DFT results

- tr3-CaSi2 (10-11) surface, 12.9 Å thick: DFT (r2SCAN) work function φ 4.0 eV
- zinc-blende InN (110) surface, 10.7 Å thick: PBE+D4 CBM depth below vacuum 4.8 eV [experimental value: InN (P63mc): electron affinity 5.8 eV (approximate value)]
- LiInSe2 (010) surface (Pna21), 12.8 Å thick: r²SCAN+rVV10 E_surf 0.5 J/m²
- GeNiSi (110) surface (F-43m), 4.0 Å thick: DFT (PBEsol) mean density of states in a window of roughly ±0.2 eV centred on E_F 0.438 states/eV per atom